DFT results

compound	space group	system	functional	electron affinity [eV]
CdPdO2	Pmna	(110) surface, 7.0 Å film	DFT-LDA	5.27